NbTi5C6 (space group P2/m), neutral C-site vacancy (site 1 of 4), 24-atom cell, from the pure elements; DFT-r2SCAN; defect formation enthalpy ΔHf 1.27 eV
Mg2FeH6 (space group Fm-3m), neutral Fe vacancy, 36-atom cell, from the pure elements; DFT (LDA) (remark: doubtful: it includes the strain energy of another functional's geometry); defect formation enthalpy ΔHf 6.94 eV
Sr3TaTi2O9 (space group P-3m1), neutral Sr-site vacancy (site 2 of 2), 30-atom cell, from the pure elements; DFT-PBEsol; defect formation enthalpy ΔHf 3.79 eV
In3Ga2AlSb6 (space group P2), neutral O interstitial, 24-atom cell, from the pure elements; TM (remark: doubtful: it includes the strain energy of another functional's geometry); defect formation enthalpy ΔHf -2.33 eV
Ba3RuCu2O9 (space group P-3m1), neutral O-site vacancy (next to 1 Cu and 1 Ru), 30-atom cell, from the pure elements; r2SCAN+rVV10 (remark: doubtful: the cells may be in different spin or electronic states, so their differences needn't come from the stated change); defect formation enthalpy ΔHf 1.16 eV
NiCu15 (space group P-6m2), neutral Cu-site vacancy (site 2 of 5), 48-atom cell, Cu-rich; optB88-vdW (remark: doubtful: it includes the strain energy of another functional's geometry); defect formation enthalpy ΔHf 1.14 eV
MgY2S4 (space group Cmc2_1), neutral Mg-site vacancy, 28-atom cell, from the pure elements; DFT-PBEsol; defect formation enthalpy ΔHf 5.44 eV
Hf2ZrS4Se2 (space group P3m1), neutral native S interstitial, 36-atom cell, from the pure elements; MACE-MPA-0+D3(BJ) (machine-learned potential); defect formation enthalpy ΔHf 1.07 eV